Simulation summary

We ran LAK on r2SCAN geometries on an O atom (bonded to 1 In, 1 Ga and 1 Zn; 3.53 Å from the defect) at an O vacancy holding two H (charge 0; as two H on metals; the missing O was bonded to 2 Ga and 1 Zn; nearest metals Ga at 1.9 Å, Zn at 2.1 Å, Ga at 2.5 Å, Ga at 3.1 Å and Zn at 3.4 Å) in amorphous InGaZnO4 (remark: such values missed their lab check; a learned potential made the glass) and found that its ¹⁷O quadrupole coupling constant (C_Q) is 4.74 MHz.